Calculated properties

formula; symmetry; case; method; lowest zone-center optical phonon frequency (negative if imaginary) [cm^-1]
CsIO₃; R3m, #160; biaxially strained by -1.6% in the (0001) plane; BLYP; 65.39